DFT results

Task: estimate the DD-RSH-CAM result for rhombohedral tungsten disulfide (+4.5% shear, axes [11-20] and [0001]).
Answer: theoretical smallest direct gap 2.490 eV
Measurements on unstrained WS2 (3R, R3m) find a smallest direct gap of 2.06 eV (77 K, A exciton transition energy, exciton binding not added).

Task: estimate the RS-DDH result for stannite silver zinc tin sulfide (biaxially strained by +1% in the (110) plane, cell otherwise fixed).
Answer: theoretical smallest direct gap 1.407 eV

Task: estimate the HISS+SOC result for zinc-blende InSb in F-43m (+3.6% uniaxial strain along [110], other dimensions held).
Answer: theoretical smallest direct gap 0.203 eV, energy relative to the unstrained cell 13.40 meV/atom and uniaxial stress, positive in tension 3.258 GPa
In the lab, unstrained InSb (sphalerite, F-43m) shows a band gap of 0.18 eV (at Γ).

Task: estimate the N12-SX result for Na2ZnSnS4 in I-42m.
Answer: theoretical smallest direct gap 2.756 eV
As measured, Na2ZnSnS4 (tetragonal, I-4) has a band gap of 3.1 eV.

Task: estimate the HSE03+SOC result for FrLaO2 in P6_3/mmc (lattice fixed to that of FrYO2).
Answer: theoretical smallest direct gap 3.700 eV

Task: estimate the DFT-r2SCAN result for CdHgZn5Se7 in R3m.
Answer: theoretical smallest direct gap 0.772 eV

Q: What does DFT-PBEsol give for Na2Mg2PSb in P4mm?
A: The theoretical smallest direct gap is 0.844 eV.

Q: What does GW (G₀W₀@r2SCAN) give for RbYF4 in P4/mmm?
A: The theoretical smallest direct gap is 9.989 eV.

Task: estimate the AM05 result for ordered Zn0.5Cd0.5N6 in P1.
Answer: theoretical smallest direct gap 2.974 eV

Q: What does DFT-HSE06 give for AgCuCdGeS4 in I-4?
A: The theoretical smallest direct gap is 1.552 eV and the hole mass (harmonic mean over directions) is 0.443 m_e.

Q: What does BEEF-vdW give for ordered Sc0.6In0.4N in R-3m?
A: The theoretical smallest direct gap is 1.917 eV.

Task: estimate the DFT-PBEsol result for Be2CuGaSe4 in I-42m.
Answer: theoretical smallest direct gap 1.595 eV

Task: estimate the DFT-PBEsol result for ordered InP0.5As0.5 in I-42d (remark: doubtful: the gap is so narrow that the bands may be crossed or inverted).
Answer: theoretical smallest direct gap 0.082 eV

Task: estimate the evGW0@r2SCAN result for Hg2Mg2S3Se in Pmm2.
Answer: theoretical smallest direct gap 2.047 eV

Q: What does DFT-HSE06 give for CdH4O2Br2 in C2/m?
A: The theoretical smallest direct gap is 4.470 eV.

Q: What does evGW0@r2SCAN give for H4PbNCl3 in R3?
A: The theoretical smallest direct gap is 5.051 eV.